Relaxed structures from a DFT study of tricarbonyl(2,3-dimethylbutadiene)ruthenium adsorbed on Mo(110), with half a layer of O in threefold hollows (2×1)

They can include metastable forms and reference structures, such as a clean host or a free molecule. Learned potentials proposed many of the starting structures, and made any amorphous part.

A slab (C9H10Mo64O11Ru), relaxed in r2SCAN+rVV10 with the first 32 atoms held:
95
Lattice="10.8912 0 0 -3.6304 10.2683 0 0 0 29" pbc="T T F"
Mo 0.908 1.284 5
Mo 3.63 1.284 5
Mo 6.353 1.284 5
Mo 9.076 1.284 5
Mo 0 3.851 5
Mo 2.723 3.851 5
Mo 5.446 3.851 5
Mo 8.168 3.851 5
Mo -0.908 6.418 5
Mo 1.815 6.418 5
Mo 4.538 6.418 5
Mo 7.261 6.418 5
Mo -1.815 8.985 5
Mo 0.908 8.985 5
Mo 3.63 8.985 5
Mo 6.353 8.985 5
Mo 0 0 7.223
Mo 2.723 0 7.223
Mo 5.446 0 7.223
Mo 8.168 0 7.223
Mo -0.908 2.567 7.223
Mo 1.815 2.567 7.223
Mo 4.538 2.567 7.223
Mo 7.261 2.567 7.223
Mo -1.815 5.134 7.223
Mo 0.908 5.134 7.223
Mo 3.63 5.134 7.223
Mo 6.353 5.134 7.223
Mo -2.723 7.701 7.223
Mo 0 7.701 7.223
Mo 2.723 7.701 7.223
Mo 5.446 7.701 7.223
Mo 3.62 1.28 9.447
Mo 9.06 1.299 9.416
Mo 8.143 3.849 9.395
Mo -0.929 6.402 9.431
Mo 7.231 6.415 9.391
Mo 6.342 9.013 9.407
Mo 0.917 1.286 9.486
Mo 6.359 1.304 9.464
Mo -0.019 3.849 9.456
Mo 2.697 3.878 9.458
Mo 5.417 3.863 9.488
Mo 1.805 6.429 9.489
Mo 4.521 6.449 9.486
Mo -1.82 8.977 9.476
Mo 0.903 8.98 9.465
Mo 3.622 9.009 9.494
Mo 10.818 0.087 11.621
Mo 4.472 2.645 11.628
Mo 9.899 2.679 11.598
Mo 8.955 5.199 11.569
Mo 5.455 7.666 11.646
Mo 8.047 7.791 11.575
Mo 5.371 0.06 11.659
Mo 1.826 2.534 11.695
Mo 7.289 2.514 11.673
Mo 6.386 5.098 11.667
Mo 3.557 5.155 11.728
Mo -0.045 7.65 11.74
Mo 4.564 10.233 11.664
Mo 2.771 0.013 11.755
Mo 0.916 5.136 11.775
Mo 2.595 7.761 11.835
O 1.302 0.922 12.839
O 6.846 0.922 12.834
O 0.413 3.419 12.84
O 5.877 3.46 12.808
O -0.665 5.986 12.841
O 5.096 6.089 12.823
O -1.551 8.603 12.796
O 4.198 8.655 12.854
C 1.087 8.759 13.22
C 2.235 5.643 13.486
O 0.642 9.989 13.454
O 3.1 4.83 13.869
Ru 1.474 7.245 14.472
H -2.043 6.663 14.697
H -1.061 4.776 14.892
C 3.097 7.857 15.149
H -2.098 8.338 15.266
H 0.398 3.943 15.424
C -1.798 7.326 15.526
C -0.331 4.706 15.694
O 4.049 8.208 15.678
C -0.351 7.273 15.902
H -0.072 9.391 15.86
C 0.345 6.009 15.986
C 0.387 8.446 16.124
H 2.284 5.136 16.282
C 1.704 6.046 16.374
H -2.386 7.001 16.391
H -0.851 4.373 16.599
H 1.17 8.503 16.867
H 2.048 6.736 17.134

A slab (C9H10Mo64O11Ru), relaxed in r2SCAN+rVV10 with the first 32 atoms held:
95
Lattice="10.8912 0 0 -3.6304 10.2683 0 0 0 29" pbc="T T F"
Mo 0.908 1.284 5
Mo 3.63 1.284 5
Mo 6.353 1.284 5
Mo 9.076 1.284 5
Mo 0 3.851 5
Mo 2.723 3.851 5
Mo 5.446 3.851 5
Mo 8.168 3.851 5
Mo -0.908 6.418 5
Mo 1.815 6.418 5
Mo 4.538 6.418 5
Mo 7.261 6.418 5
Mo -1.815 8.985 5
Mo 0.908 8.985 5
Mo 3.63 8.985 5
Mo 6.353 8.985 5
Mo 0 0 7.223
Mo 2.723 0 7.223
Mo 5.446 0 7.223
Mo 8.168 0 7.223
Mo -0.908 2.567 7.223
Mo 1.815 2.567 7.223
Mo 4.538 2.567 7.223
Mo 7.261 2.567 7.223
Mo -1.815 5.134 7.223
Mo 0.908 5.134 7.223
Mo 3.63 5.134 7.223
Mo 6.353 5.134 7.223
Mo -2.723 7.701 7.223
Mo 0 7.701 7.223
Mo 2.723 7.701 7.223
Mo 5.446 7.701 7.223
Mo 9.063 1.312 9.409
Mo 2.707 3.848 9.438
Mo 8.154 3.871 9.417
Mo 7.239 6.419 9.399
Mo -1.835 8.975 9.436
Mo 6.323 8.983 9.39
Mo 0.907 1.273 9.479
Mo 3.625 1.277 9.473
Mo 6.339 1.309 9.508
Mo 0.007 3.855 9.485
Mo 5.452 3.877 9.456
Mo -0.908 6.426 9.472
Mo 1.804 6.441 9.452
Mo 4.509 6.431 9.489
Mo 0.895 9.005 9.488
Mo 3.611 9.02 9.486
Mo 10.773 0.083 11.578
Mo 4.463 2.655 11.629
Mo 9.901 2.655 11.623
Mo 3.555 5.221 11.621
Mo 8.969 5.197 11.61
Mo 8.026 7.771 11.567
Mo 7.277 2.527 11.67
Mo 1.841 2.574 11.742
Mo 0.925 5.092 11.688
Mo 6.376 5.085 11.677
Mo -0.044 7.648 11.688
Mo 5.472 7.662 11.663
Mo 2.624 7.769 11.738
Mo 4.554 10.244 11.651
Mo -0.929 10.204 11.792
Mo 5.299 0.021 11.881
O 1.172 0.884 12.813
O 0.392 3.492 12.841
O 5.93 3.489 12.832
O -0.505 6.008 12.808
O 4.948 6.027 12.808
O -1.535 8.506 12.825
O 4.219 8.655 12.829
O 6.928 0.955 12.871
C 3.798 1.212 13.236
O 3.299 2.421 13.422
C 1.593 8.67 13.556
O 2.099 7.597 13.894
Ru 0.618 10.088 14.546
H -2.839 9.039 14.708
H -1.643 7.298 14.913
H 0.568 0.454 15.209
C 5.731 0.731 15.275
H -0.078 6.659 15.413
C -2.668 9.754 15.51
C -0.899 7.313 15.705
O 6.576 1.282 15.811
H 2.435 1.73 15.861
C -1.231 9.86 15.905
C -0.397 8.69 16.012
C 2.998 0.849 16.145
H 1.623 8.055 16.366
C 0.938 8.891 16.441
H -3.23 9.411 16.386
H -1.352 6.895 16.61
H 3.704 0.995 16.952
H 1.167 9.608 17.219
